V3WSi2C2 (P3m1) by DFT-PBEsol -> incompressibility 229 GPa
CsNaOsO4 (I-4) by MACE-MPA-0 (machine-learned potential) -> incompressibility 17 GPa
RhCoP (P4/nmm) by PET-OMat-S (machine-learned potential) -> incompressibility 224 GPa
Lu3AgO6 (P-1) by HSE12 -> incompressibility 164 GPa